Sr2Pt3Zn6 (space group P-62m) was studied in r²SCAN, where its cell volume per atom equals 19.6 Å³ per atom. Within r²SCAN, rhombohedral CaIr₆Ga₁₂ (space group R3̄m, No. 166) is found to have a cell volume per atom of 16.9 Å³ per atom. Within r²SCAN, Ni12In3Sb (space group P4/mmm) is found to have a cell volume per atom of 12.6 Å³ per atom. TlScGeSe3 (space group P21/m) was studied in r2SCAN+rVV10, where its cell volume per atom equals 26.6 Å³ per atom. hexagonal Hf₄ZnC₃ (space group P6₃/mmc, No. 194) was studied in r²SCAN, where its cell volume per atom equals 14.4 Å³ per atom. monoclinic Sr₄Au₂In₅ (space group P2/m, No. 10) was studied in r²SCAN, where its cell volume per atom equals 29.6 Å³ per atom. tetragonal ScMg₅Ag₄ (space group P4/mmm, No. 123) was studied in r²SCAN, where its cell volume per atom equals 19.1 Å³ per atom. Rb2CeNd2Se6 (space group C2/m) was studied in r2SCAN+rVV10, where its cell volume per atom equals 34.5 Å³ per atom. Within r²SCAN, orthorhombic BaNiHfS₃ (space group Cmcm, No. 63) is found to have a cell volume per atom of 20.4 Å³ per atom. Within r2SCAN+rVV10, triclinic C₂₄H₂₆N₄O₁₄Zn (space group P1̄, No. 2) is found to have a cell volume per atom of 9.1 Å³ per atom. Within r²SCAN, Ni4Ga3Ge (space group R3) is found to have a cell volume per atom of 12.3 Å³ per atom. Ce2PICl (space group P3m1) was studied in r2SCAN+rVV10, where its cell volume per atom equals 30.9 Å³ per atom.